Simulation summary

1. monoclinic zirconia (No. 14), Ga dopant on a Zr site adjacent to a Ga dopant on a Zr site, q = -2: DFT-r2SCAN (remark: such values missed their lab check, which had only other elements) initial-state Zr 3d core-level binding energy shift relative to the pristine crystal for an atom 2.9 Å from the defect center -0.49 eV, initial-state Zr 3d core-level binding energy shift relative to the pristine crystal for an atom 3.0 Å from the defect center -0.53 eV, initial-state Zr 3d core-level binding energy shift relative to the pristine crystal for an atom 3.9 Å from the defect center -0.52 eV, initial-state Zr 3d core-level binding energy shift relative to the pristine crystal for an atom 4.2 Å from the defect center -0.38 eV
2. ordered Hf0.5Zr0.5O2 (No. 7), Al dopant on a Zr site adjacent to a F dopant on an O site, -2 charge state, polar o-phase, Hf and Zr ordered on alternate (001) planes, O site with O–Zr = 2.04–2.16 Å (×2) and O–Hf = 2.13 Å (×1): DFT-r2SCAN (remark: such values missed their lab check, which had only other elements) initial-state Zr 3d core-level binding energy shift relative to the pristine crystal for an atom 3.1 Å from the defect center -1.22 eV, initial-state Hf 4f core-level binding energy shift relative to the pristine crystal for an atom 3.2 Å from the defect center 0.03 eV, initial-state Hf 4f core-level binding energy shift relative to the pristine crystal for an atom 3.5 Å from the defect center -0.76 eV, initial-state Hf 4f core-level binding energy shift relative to the pristine crystal for an atom 3.6 Å from the defect center -0.45 eV, initial-state Zr 3d core-level binding energy shift relative to the pristine crystal for an atom 3.8 Å from the defect center -0.54 eV, initial-state Zr 3d core-level binding energy shift relative to the pristine crystal for an atom 4.3 Å from the defect center -0.91 eV